First-principles data

Crystal & Case & Functional & Binding energy of the two layers [J/m²] \\
\hline
BeSiCS & free-standing 2D crystal, 2L, parallel, top-layer S over bottom-layer Be & PBE+D3 & 0.432 \\